First-principles data

r2SCAN predicts that orthorhombic Zr₃Cu₄Ge₄ (space group Immm) has an interband imaginary permittivity ε″ at 0.5 eV of 44, an interband imaginary permittivity ε″ at 0.75 eV of 25, an interband imaginary permittivity ε″ at 1 eV of 26, an interband imaginary permittivity ε″ at 1.25 eV of 19, an interband imaginary permittivity ε″ at 1.5 eV of 17 and an interband imaginary permittivity ε″ at 2 eV of 20.
r2SCAN+rVV10 gives orthorhombic Fr₄I₃Cl (space group Cmmm) a m*h,∥c of 2.4 m_0 and an a-axis hole effective mass of 40 m_0.
r2SCAN+rVV10 predicts that monoclinic AgCuRe₂O₈ (space group C2/m) has an electric field gradient Vzz at Ag of -19.0 ×10²¹ V/m², a ηQ(Ag) of 0.37, an electric field gradient Vzz at Cu of 5.44 ×10²¹ V/m², a ηQ(Cu) of 0.03, a magnitude of the Cu quadrupole coupling constant of 28.9 MHz and a max. NQR freq. (Cu) of 14.5 MHz.
r2SCAN+rVV10 predicts that triclinic C₇H₁₉Cl₂CuN₃ (space group P1̄) has a valence-band separation Ev1 − Ev2 within the VBM spin channel of 0.00 eV.
r2SCAN predicts that monoclinic SrYBS₄ (space group P2₁/m) has an electron density-of-states effective mass of 0.88 m_0, a CB effective density of states at 300 K of 2.1e+19 cm⁻³, a ΔE to next CB of 1.01 eV, a mh of 0.79 m_0, an effective hole mass for density of states calculations of 1.2 m_0 and a 300 K effective density of valence-band states NV of 3.2e+19 cm⁻³.
r2SCAN gives orthorhombic HfZr₂Pd₅ (space group Pbam) a plasma frequency of 3.05 eV, an RMS Fermi velocity of 3.16 ×10⁵ m/s, a product of resistivity and mean free path of 17.9 ×10⁻¹⁶ Ω m², a minimum unscreened plasma frequency of 2.75 eV, a maximum Drude plasma frequency of 3.20 eV and a product of resistivity and electron mean free path along the most favourable axis of 15.6 ×10⁻¹⁶ Ω m².
r2SCAN gives rhombohedral YRh₄Ga₂Al (space group R3̄m) an average volume of yttrium atoms by Bader partitioning of 12.9 Å³, an average volume of rhodium atoms by Bader partitioning of 19.1 Å³, an average volume of gallium atoms by Bader partitioning of 12.7 Å³ and an average volume of aluminum atoms by Bader partitioning of 5.4 Å³.
r2SCAN gives monoclinic Ca₅As₄P₄ (space group C2/m) an elastic stiffness constant C46 of 10.4 GPa.
r2SCAN predicts that Sm4MgRh (space group F-43m) has a CIE 1976 lightness of 81, a redness (a*) of -3, a CIELAB b* (+ yellow, − blue) of 2 and a chroma in the CIE L*a*b* colour space of 3.
r2SCAN gives rhombohedral La₂Cu₁₅Al₂ (space group R3̄m) a plasma frequency of 3.56 eV, an RMS Fermi velocity of 3.53 ×10⁵ m/s, a product of resistivity and mean free path of 15.1 ×10⁻¹⁶ Ω m², a minimum unscreened plasma frequency of 3.34 eV, a maximum Drude plasma frequency of 3.96 eV and a product of resistivity and electron mean free path along the most favourable axis of 13.0 ×10⁻¹⁶ Ω m².
r2SCAN+rVV10 predicts that monoclinic Ba₆Pt₂Br₃Cl (space group C2/m) has a PDOS(EF) of barium 5d orbitals per eV per atom of Ba of 0.64, a PDOS(EF) of platinum 5d orbitals per eV per atom of Pt of 0.049, a PDOS(EF) of bromine 4p orbitals per eV per atom of Br of 0.050 and a PDOS(EF) of chlorine 3p orbitals per eV per atom of Cl of 0.026.
r2SCAN gives monoclinic Ca₁₆PdAl₁₂ (space group Cm) a PDOS(EF) of calcium 3d orbitals per eV per atom of Ca of 0.40, a PDOS(EF) of palladium 4d orbitals per eV per atom of Pd of 0.073 and a PDOS(EF) of aluminum 3p orbitals per eV per atom of Al of 0.26.
r2SCAN gives tetragonal PaPd₆Cu (space group P4/mmm) a real part of the dielectric function at 633 nm of 5.7 and an imaginary permittivity ε″ at 633 nm of 23.
r2SCAN+rVV10 gives Hg2(H4TeO6)(H6TeO6)·2H2O (space group P-1) a pressure coefficient of the band gap dE_g/dP of -22.2 meV/GPa, a theoretical volume deformation potential of the band gap aV of 0.43 eV, a theoretical logarithmic volume derivative of the minimum direct bandgap of 0.05 eV and a modulus of hydrostatic compression of 19.2 GPa.
r2SCAN predicts that LaCoP (space group P63/mmc) has an electric field gradient Vzz at La of -10.1 ×10²¹ V/m², a ηQ(La) of 0.00, a magnitude of the La quadrupole coupling constant of 50.2 MHz, a max. NQR freq. (La) of 10.8 MHz, an electric field gradient Vzz at Co of 5.02 ×10²¹ V/m² and a ηQ(Co) of 0.00.
r2SCAN gives trigonal ZnAl₂ (space group P3̄m1) a CIE 1976 lightness of 94, a redness (a*) of 0.00, a CIELAB b* (+ yellow, − blue) of -1 and a chroma in the CIE L*a*b* colour space of 1.
r2SCAN+U predicts that KMnCl2F (space group P4/mmm) has a magnitude of the Mn quadrupole coupling constant of 50.0 MHz, a max. NQR freq. (Mn) of 15.0 MHz, an electric field gradient Vzz at Cl of 7.73 ×10²¹ V/m², a ηQ(Cl) of 0.33, a magnitude of the Cl quadrupole coupling constant of 15.3 MHz and a max. NQR freq. (Cl) of 7.78 MHz.
r2SCAN shifted to the HSE06 gap gives KAgPtF6 (space group P-31c) a direct absorption onset at α = 1 μm⁻¹ of 4.15 eV, a theoretical absorption onset energy minus bandgap of 0.20 eV, a direct absorption onset at α = 10 μm⁻¹ of 4.29 eV, an α at 589 nm (direct transitions only) of 0.00 per μm and a limiting efficiency of a 0.5-micrometre-thick solar cell based on the direct absorption spectrum of 0.0 %.
r2SCAN predicts that orthorhombic Rb₂C₂ (space group Pnma) has an electron effective mass along the a axis of 1.3 m_0, an electron effective mass along b of 1.4 m_0 and an electron effective mass along the c axis of 15 m_0.
r2SCAN gives BaPt2Sn2 (space group C2/m) a ΔEf of -0.8 eV atom⁻¹.
r2SCAN predicts that monoclinic Sc₈RhGa₂ (space group C2/m) has an average volume of scandium atoms by Bader partitioning of 14.8 Å³, an average volume of rhodium atoms by Bader partitioning of 40.9 Å³ and an average volume of gallium atoms by Bader partitioning of 36.5 Å³.
r2SCAN gives monoclinic Rb₂KPbF₈ (space group P2/m) a magnetic moment of 0.1 μ_B/atom.
r2SCAN gives HfZr2Pd9 (space group P4/mmm) a CIE 1976 lightness of 83, a redness (a*) of -1, a CIELAB b* (+ yellow, − blue) of -5 and a chroma in the CIE L*a*b* colour space of 5.
r2SCAN predicts that NiRh3B2 (space group C2/m) has an occupation n_3d per Ni atom of 8.8, a normalized first moment of the occupied Ni 3d projected density of states about EF of -2.11 eV, an occupation n_4d per Rh atom of 8.2, a normalized first moment of the occupied Rh 4d projected density of states about EF of -2.89 eV, an occupation n_2p per B atom of 2.4 and a normalized first moment of the occupied B 2p projected density of states about EF of -4.50 eV.
r2SCAN gives orthorhombic MnIr₆In₅ (space group Cmmm) a theoretical band gap of 0.0 eV.
r2SCAN+rVV10 gives trigonal CsInNpCl₆ (space group P312) a ΔEf of -2.0 eV atom⁻¹.
r2SCAN predicts that rhombohedral Ni₃Co₃Te₈ (space group R3̄m) has a PDOS(EF) of nickel 3d orbitals per eV per atom of Ni of 0.45, a PDOS(EF) of cobalt 3d orbitals per eV per atom of Co of 0.45, a PDOS(EF) of tellurium 5s orbitals per eV per atom of Te of 0.009 and a PDOS(EF) of tellurium 5p orbitals per eV per atom of Te of 0.35.
r2SCAN gives rhombohedral NaBS₂ (space group R3̄c) a conduction-band effective mass parallel to the ab plane of 2.1 m_0 and an electron effective mass along the c axis of 3.9 m_0.
r2SCAN gives monoclinic Ba₈Sn₂Bi (space group C2/m) a mean Bader effective charge QB of Ba of 0.82 e, a mean Bader effective charge QB of Sn of -2.27 e and a mean Bader effective charge QB of Bi of -2.05 e.
HSE06 predicts that tetragonal In₂TeSe (space group I4₁/amd) has a theoretical band-gap energy (incl. SOC) of 0.00 eV.
r2SCAN+rVV10 shifted to the HSE06 gap predicts that monoclinic K₃Sm₂SbTe₆ (space group C2/m) has a static refractive index n(0) of 2.79, a high-frequency dielectric constant of 7.80, a real refractive index (589 nm) of 3.35, a zero-frequency electronic birefringence Δn(0) of 0.286, an optical anisotropy Δn (589 nm) of 0.625 and a direct absorption onset at α = 1 μm⁻¹ of 2.50 eV.
r2SCAN+rVV10 gives orthorhombic NaPbCl₃ (space group Cmcm) a m*h,∥c of 0.82 m_0, a mh* (∥ b) of 1.0 m_0 and an a-axis hole effective mass of 1.2 m_0.